DFT results

r2SCAN run on hexagonal lithium peroxide (#194) finished: ρ = 2.39 g/cm^3, signed distance to the hull of all other phases (positive above) = -34 meV atom⁻¹, E_coh = 3.74 eV atom⁻¹; vs lab value: density 2.26 g/cm³
r2SCAN run on HfIrSn (P-62m) finished: ρ = 14.31 g/cm^3, signed distance to the hull of all other phases (positive above) = 45 meV atom⁻¹, E_coh = 6.34 eV atom⁻¹, D(E_F) = 0.17 per eV per atom
r2SCAN run on orthorhombic palladium indium silicide Pd4InSi (#26) finished: ρ = 10.11 g/cm^3, signed distance to the hull of all other phases (positive above) = 28 meV atom⁻¹, E_coh = 4.51 eV atom⁻¹, D(E_F) = 0.22 per eV per atom
r2SCAN run on tetragonal CdAg2GeTe4 (#82) finished: ρ = 5.85 g/cm^3, signed distance to the hull of all other phases (positive above) = -5 meV atom⁻¹, E_coh = 2.69 eV atom⁻¹
r2SCAN+rVV10 run on orthorhombic KGe2N3 (#36) finished: ρ = 4.81 g/cm^3, signed distance to the hull of all other phases (positive above) = -87 meV atom⁻¹, E_coh = 4.22 eV atom⁻¹
r2SCAN run on cubic titanium orthosilicate (#216) finished: ρ = 1.89 g/cm^3, signed distance to the hull of all other phases (positive above) = 81 meV atom⁻¹
r2SCAN+U+rVV10 run on monoclinic titanium(III) fluoride (#15) finished: ρ = 3.38 g/cm^3, signed distance to the hull of all other phases (positive above) = -171 meV atom⁻¹; vs lab value: TiF3 (hexagonal, R-3c): density 2.98 g/cm³ (298 K)
r2SCAN run on cubic cobalt gallium boride Co21Ga2B6 (#225) finished: ρ = 8.53 g/cm^3, signed distance to the hull of all other phases (positive above) = 33 meV atom⁻¹, E_coh = 5.01 eV atom⁻¹, D(E_F) = 0.89 per eV per atom
r2SCAN+U run on monoclinic Mn2P5O15 (#13) finished: ρ = 3.06 g/cm^3, signed distance to the hull of all other phases (positive above) = 32 meV atom⁻¹, D(E_F) = 0.13 per eV per atom
r2SCAN run on hexagonal BaZnBO3F (#174) finished: ρ = 4.89 g/cm^3, signed distance to the hull of all other phases (positive above) = 8 meV atom⁻¹, E_coh = 5.54 eV atom⁻¹
r2SCAN+U run on Fe4Ti2O9 (P1) finished: ρ = 4.90 g/cm^3, signed distance to the hull of all other phases (positive above) = 7 meV atom⁻¹
r2SCAN run on Zn2CrN3 (Cmc21) finished: ρ = 5.51 g/cm^3, signed distance to the hull of all other phases (positive above) = 42 meV atom⁻¹, E_coh = 3.76 eV atom⁻¹, D(E_F) = 0.16 per eV per atom